With r2SCAN+rVV10, we obtain for KHgC2N2I (Cmcm) a root-mean-square displacement of potassium atoms along a at 298 K of 0.168 Å, a r.m.s. amplitude of vibration of potassium parallel to the b axis at 298 K of 0.197 Å, a root-mean-square displacement of potassium along the c axis at 298 K of 0.222 Å, a root-mean-square displacement of mercury atoms along a at 298 K of 0.195 Å, a r.m.s. amplitude of vibration of mercury parallel to the b axis at 298 K of 0.171 Å and a root-mean-square displacement of mercury along the c axis at 298 K of 0.184 Å.
Calculations on brannerite-type V2ZnO6 with DFT (r2SCAN) yield a root-mean-square displacement of oxygen atoms along a at 298 K of 0.097 Å, a r.m.s. amplitude of vibration of oxygen parallel to the b axis at 298 K of 0.093 Å and a root-mean-square displacement of oxygen along the c axis at 298 K of 0.095 Å.